First-principles data

rhombohedral ScGa<sub>2</sub>AlO<sub>6</sub> (R3) by WC => theoretical E<sub>g</sub> (direct) 3.743 eV
rhombohedral Ge<sub>2</sub>ZrTiO<sub>6</sub> (R3m) by GGA-PBEsol => theoretical E<sub>g</sub> (direct) 2.624 eV
trigonal LiNbO<sub>3</sub>, +2.4% biaxial strain in the (10-10) plane, other dimensions held by HSE06@PBE => theoretical E<sub>g</sub> (direct) 5.324 eV [lab value: unstrained LiNbO3 (R3c): smallest direct gap 4.0 eV (single crystal, 298 K, direct transition)]
trigonal AlAsO<sub>4</sub> (P3<sub>1</sub>21), +1.6% uniaxial strain along [0001] by HSE06@PBE => theoretical E<sub>g</sub> (direct) 5.711 eV
hexagonal Ga<sub>2</sub>Se<sub>3</sub> (P6<sub>1</sub>), on the lattice of In2Se3 by HSE06@PBE => theoretical E<sub>g</sub> (direct) 1.782 eV [lab value: unstrained Ga2Se3 (α, sphalerite, F-43m): smallest direct gap 2.1 eV]
orthorhombic Li<sub>3</sub>PS<sub>2</sub>Se<sub>2</sub> (Fmm2) by GGA-PBE => theoretical E<sub>g</sub> (direct) 1.798 eV
orthorhombic Mo<sub>2</sub>S<sub>3</sub>Se (Pmn2<sub>1</sub>) by optB88-vdW => theoretical E<sub>g</sub> (direct) 1.210 eV
tetragonal RbKCl<sub>2</sub> (P4/mmm) by GGA-PBE => theoretical E<sub>g</sub> (direct) 4.883 eV